Computed values

Within hybrid DFT (HSE06), Cr_Mo defect in a free-standing 2H-MoTe2 monolayer (remark: a hybrid suits the metal reservoir poorly; a lower bound, as the guest's own compounds aren't counted; not checked against measurements) is found to have a ΔE_f, neutral charge state, Mo-rich, Cr supplied by bcc Cr of 0.95 eV and a ΔE_f, neutral charge state, Te-rich, Cr supplied by bcc Cr of -0.05 eV.